DFT results

monoclinic Al<sub>3</sub>Zn [C2/m, No. 12]
functional: r2SCAN+D3(BJ)
electronic density of states near the Fermi level (within about 0.4 eV): 0.345 states/eV per atom

Mo<sub>2</sub>NbSSe<sub>5</sub>, two-dimensional (2D) nanosheet
functional: HSE12
electronic density of states near the Fermi level (within about 0.4 eV): 0.198 states/eV per atom

monoclinic Ag<sub>2</sub>Cr<sub>2</sub>S<sub>6</sub>Sb [C2/m, No. 12]
functional: PBEsol+DMFT
largest lasting magnetic moment of any d shell in the paramagnetic regime: 2.923 Bohr magnetons
largest unscreened (instantaneous) d-shell local moment: 3.177 Bohr magnetons

triclinic Br<sub>18</sub>Mg<sub>3</sub>Mn<sub>2</sub>Sn [P-1, No. 2]
functional: HSE06 hybrid DFT
highest spin moment of any atom: 3.688 Bohr magnetons